Computed values

When a 2-atom ruthenium cluster adsorbed on the (2×1)-reconstructed Si(100) surface passivated by one OH and one H per dimer, with all OH aligned on one side of the row (lowest form found, including any reaction with the surface) is calculated with r2SCAN+rVV10 (remark: may include a change of the surface itself; an atom lies within the surface; the lowest form lies wholly beneath the top layer; it reacts with the surface, and a lower structure may well be missing), the shortest Ru-Ru distance in the cluster is 2.80 Å and the adhesion energy from a single-point free-cluster reference at the supported geometry (positive if bound) is 10.63 eV.
When the reaction O-GaEt2* + N2O → O-GaEt(OEt)* + N2 (oxidant's insertion; following O-H* + GaEt3 → O-GaEt2* + C2H6; the grafted Ga is bonded to one O and one OH of the surface) on (010)-oriented β-Ga<sub>2</sub>O<sub>3</sub> with a hydroxylated surface, 5.8 terminal and 5.8 bridge-bonded OH per nm² (1.37 nm² cell) is calculated with rev-vdW-DF2//r2SCAN+rVV10 (remark: not checked against measurements), the pre-reaction adsorption energy, negative when bound is -0.30 eV, the energy of the separated products relative to the separated reactants is -3.05 eV, the reaction energy at the most stable site found, from separated reactants to separated products is -3.43 eV, the pre-desorption reaction energy, from separated reactants to adsorbed products is -3.21 eV and the product desorption energy is 0.16 eV.
We ran r2SCAN+rVV10 on the etch step (*O)2SiF2 + HF(g) + NH3(g) → (*O)SiF3 + *OH + NH3(g) (HF breaking the Si-O back bond, with NH3 as the proton's relay; once the site has reacted with 1 HF) on α-quartz SiO<sub>2</sub>(10-10) with a vicinal silanol density of 7.6 nm⁻² (1.31 nm² cell) (remark: a proton is already shared or passed in the adsorbed state) and found that its zero-point vibrational energy (ZPVE) correction to the barrier height from the adsorbed state is -0.07 eV and its ZPE correction to the coadsorption energy of both molecules before reaction is 0.24 eV.
We ran DFT-r2SCAN on the recoil ejection of Hf from the surface of monoclinic HfO<sub>2</sub>(-111), initially bare, with O replaced by 2 Cl at 3.1 per nm² (kick along the outward normal to the Hf atom, which has 5 Hf-O and 1 Hf-Cl bonds to the surface and lies 2.63 Å below the highest atom, 1.31 nm² cell at 0 K) and found that its mean length of its Hf–O bonds with the surface prior to the kick is 2.06 Å, its interatomic distance in the Hf–Cl bond to the surface before momentum transfer is 2.71 Å, its net Bader charge of the kicked hafnium atom prior to recoil is 2.56 e, its mean Bader charge on the bonded Cl neighbors before the kick is -0.70 e and its mean Bader charge on the bonded O neighbors before the kick is -1.29 e.